Q: What does ωB97M-V//ωB97X-D3(BJ) give for gaseous SiH3Cl (name: chlorosilane) (remark: not checked against measurements; the ion is at best metastable)?
A: The vertical detachment energy (VDE) of the anion is 1.78 eV.

Task: estimate the CCSD(T)//ωB97X-D3(BJ) result for gaseous ZnO (name: zinc monoxide) (remark: not checked against measurements).
Answer: vertical detachment energy (VDE) of the anion 2.37 eV

Q: What does CCSD(T)//ωB97X-D3(BJ) give for gaseous CCl2Br2 (name: dibromodichloromethane) (remark: not checked against measurements; spin-contaminated)?
A: The vertical detachment energy (VDE) of the anion is 2.80 eV.

Task: estimate the B2GP-PLYP-D3(BJ)//ωB97X-D3(BJ) result for gaseous Fe(CO)3 (name: tricarbonyliron) (remark: not checked against measurements; a ground state's spin is unsure; spin-contaminated; an electronic state is unsure).
Answer: vertical detachment energy (VDE) of the anion 2.78 eV

Q: What does CCSD(T)//ωB97X-D3(BJ) give for gaseous GeMe2F2 (name: difluorodimethylgermane) (remark: not checked against measurements; the ion is at best metastable)?
A: The vertical detachment energy (VDE) of the anion is 2.11 eV.

Task: estimate the B2GP-PLYP-D3(BJ)//ωB97X-D3(BJ) result for gaseous Zr(SH) (name: (sulfanyl)zirconium) (remark: not checked against measurements).
Answer: vertical detachment energy (VDE) of the structurally rearranged anion 1.46 eV

Q: What does ωB97M-V//ωB97X-D3(BJ) give for gaseous CH2=C=O (name: ketene) (remark: not checked against measurements; the ion is at best metastable)?
A: The vertical detachment energy (VDE) of the anion is 0.98 eV.

Q: What does ωB97M-V//ωB97X-D3(BJ) give for gaseous PtI3 (name: platinum triiodide) (remark: not checked against measurements; includes a large, rough spin-orbit shift; probably a little low, as the bonds to iodine come out too short)?
A: The vertical detachment energy (VDE) of the anion is 4.04 eV.